Crystal  System  Theory  Remark  Result
ferroelectric orthorhombic hafnium oxide  (Ta_Hf–Al_Hf) defect complex, charge +1, spin 1/2, about C1 symmetry, nucleus: Ta with 7 O at 1.93 to 2.26 Å, part of the defect, 4.19 Å from the atom with the most spin  PBEsol on HSE06 geometries  transition-metal guests' couplings missed their lab check; the PAW potential made test molecules' isotropic parts too large; the electron may be partly the host's own; the isotropic part lacks core polarization  isotropic hyperfine interaction parameter for tantalum-181 -0.06 MHz
substrate-free (11-20) slab of 12 cation planes cut from hexagonal La2O3 (space group P-3m1)  indexed on a 3.9 × 3.9 × 6.1 Å cell, bare  r2SCAN+rVV10  not checked against measurements  mean metal–ligand bond distance ⟨d⟩ in metal layer 1 numbered from the surface and averaged over the two faces 2.330 Å; mean metal–ligand bond distance ⟨d⟩ in metal layer 2 numbered from the surface and averaged over the two faces 2.465 Å; mean metal–ligand bond distance ⟨d⟩ in metal layer 3 numbered from the surface and averaged over the two faces 2.454 Å; mean metal–ligand bond distance ⟨d⟩ in metal layer 4 numbered from the surface and averaged over the two faces 2.444 Å; mean metal–ligand bond distance ⟨d⟩ in metal layer 5 numbered from the surface and averaged over the two faces 2.450 Å; mean metal–ligand bond distance ⟨d⟩ in metal layer 6 numbered from the surface and averaged over the two faces 2.451 Å